r2SCAN+rVV10 gives an Ag2 I4 Zn1(110) slab (Pmn21, no. 31) (top layer I, then AgI) a tensile surface stress averaged over directions of 0.1 N/m.

r2SCAN predicts that the beryllium-nitrogen pair (BeGa–NO) in beta-Ga2O3 (C2/m, no. 12) (remark: Be_Ga–N_O(+2) has rearranged away from the named sites; the host may rearrange around Be_Ga–N_O(+2); Be_Ga–N_O(+1) is lower with its parts further apart) has a transition level above valence band (+2/+1) of 0.78 eV.

r2SCAN with HSE06 band edges gives chalcopyrite ZnGeAs2 (I-42d, no. 122) a p type limit above valence band of -0.39 eV and a n type limit below conduction band of 0.03 eV.

HSE06 gives the gallium-vacancy pair (GaSi–VC) in 4H-SiC a binding energy (positive if they attract) (Ga_Si(-1) + v_C(+2) → Ga_Si–v_C(+1)) of 1.91 eV, a binding energy (positive if they attract) (Ga_Si(-1) + v_C(+1) → Ga_Si–v_C(0)) of 1.50 eV and a binding energy (positive if they attract) (Ga_Si(-1) + v_C(0) → Ga_Si–v_C(-1)) of 0.79 eV.

HSE06 predicts that a F7 Pa1 Rb2(20-1) slab (C2/c, no. 15) (top layer half a layer of F, then half a layer of F and F, from the bulk band edges) has an electron affinity of 3.86 eV.

r2SCAN with HSE06 band edges gives O2 Sr1 Zn1 (Pnma, no. 62) a p type limit above valence band of 0.34 eV and a n type limit below conduction band of 0.13 eV.

r2SCAN predicts that the Ir–Te exchange defect in Ir1 Te2 (C2/m, no. 12) (charge: 0) has an energy to exchange two nearby atoms of 4.02 eV.

r2SCAN with HSE06 band edges gives sulfur on the boron site (SB) in B1 S3 Tl3 (P21/m, no. 11) a transition level above valence band (+1/-1) of 0.91 eV and a transition level below conduction band (+1/-1) of 0.85 eV.

r2SCAN+rVV10 gives an As3 Cs2 Mo3(21-30) slab (P-6m2, no. 187) (top layer As, then As (out of MoAs), Mo, Mo (out of CsMoAs), Cs, As (out of CsAs2) and Mo) a work function of 3.84 eV.

r2SCAN predicts that a Ga1 Hf3 N1(010) slab (Cmcm, no. 63) (top layer half a layer of Ga, then 2 Hf) has an outer atoms move out from slab middle (Ga) of -0.01 Å.

r2SCAN predicts that a randomly mixed alloy of CaRh0.5Ru0.5O3 (Pnma, no. 62) has a mean sizes of spin moments in atomic spheres (Rh) of 0.27 μB, a mean sizes of spin moments in atomic spheres (Ru) of 1.34 μB and a mean sizes of spin moments in atomic spheres (O) of 0.14 μB.

r2SCAN with HSE06 band edges predicts that a uranium-site vacancy (VU) in ReO3-type UO3 (remark: The perfect crystal gains by a distortion that a defect or a carrier set off in another calculation, so it is probably unstable at 0 K, and these numbers are for the undistorted form) has a transition level above valence band (-2/-6) of 1.92 eV and a transition level below conduction band (-2/-6) of 1.33 eV.

r2SCAN+U predicts that a Cr1 O5 Ti2(010) slab (P-1, no. 2) (top layer Cr2O2, then O, from the bulk band edges) has an ionization potential of 3.97 eV.

r2SCAN with HSE06 band edges gives sulfur incorporated on the oxygen sublattice (SO) in Be1 O1 (P42/mnm, no. 136) a unpaired electrons (charge +3) of 1, a unpaired electrons (charge +1) of 1 and a unpaired electrons (charge 0) of 0.00.

HSE06 predicts that an ordered BeSnAs1.5P0.5(001) slab (C2, no. 5) (top layer Sn, then As, from the bulk band edges) has an electron affinity of 3.87 eV.

HSE06 gives an Al3 Ca1 La1 O7(10-1) slab (P21, no. 4) (top layer O, then CaAlO, from the bulk band edges) an ionization potential of 7.66 eV.